| Crystal | System | Method | Remark | log10 of the rate constant (s⁻¹) for reaction from the adsorbed state at 100 °C | log10 of the rate constant (s⁻¹) for reaction from the adsorbed state at 200 °C | log10 of the rate constant (s⁻¹) for reaction from the adsorbed state at 300 °C | log10 of the rate constant (s⁻¹) for reaction from the adsorbed state at 400 °C |
|---|---|---|---|---|---|---|---|
| dried amorphous SiO2, with strained, exposed Si and 1.4 free OH per nm² | reaction O-H* + SiH3(NiPr2) → O-SiH3* + HNiPr2 (first ligand exchange), cell area 1.45 nm² | transition-state theory on HSE06-D3(BJ)//r2SCAN+rVV10 with a CCSD(T) cluster correction | r2SCAN+rVV10 missed its lab check on barriers; a more strongly bound state lies off this path; may bind too strongly, as part of the slab is held; one patch of a glass that a learned potential made; the gas binds more strongly elsewhere, from where a barrier would be higher | 7.8 | 8.7 | 9.3 | 9.7 |